According to r2SCAN, a Ga atom (bonded to 4 O; 3.91 Å from the defect) at an O vacancy (charge +2; the missing O was bonded to 2 In and 1 Ga; nearest metals In at 2.1 Å, In at 2.5 Å, Ga at 2.6 Å, Ga at 3.2 Å and Zn at 3.6 Å) in low-density amorphous InGaZnO$_4$ (5.53 g/cm³) (remark: not checked against measurements; a learned potential made the glass; includes a lasting rearrangement of the glass; without the cell's charged background, about 0.2 eV higher per unit of positive charge; with the core hole its sign may differ) has an initial-state Ga 1s core-level shift (CLS) from the mean Ga binding energy in the defect-free film of -0.01 eV and a Ga 1s binding energy shift in the initial-state approximation, relative to the same atom without the defect of -0.22 eV.